{"formula": "Al atom at the [1-210]-axis symmetric tilt grain boundary on the (10-13) plane of hcp Ru", "case": "area per solute atom of 0.67 nm²", "xc": "r²SCAN", "remark": "this method missed its lab check", "segregation energy at the most stable site, relative to a substitutional site in bulk Ru (negative = favorable segregation) [eV]": -0.51}